Simulation summary

Calculations on a Pbcn ZrO2 (100) slab in vacuum (5 cation layers) (indices in the a, b, c = 5.0, 5.6, 5.2 Å setting, adsorbate-free) with r2SCAN+rVV10 (remark: not checked against measurements; the Pbcn crystal isn't quite a minimum; it may have no barrier to the lower form; only metastable) yield an interlayer separation Δz between cation planes 1 and 2 (plane 1 at the surface, two-face average) of 2.253 Å and an interlayer separation Δz between cation planes 2 and 3 (plane 1 at the surface, two-face average) of 2.588 Å.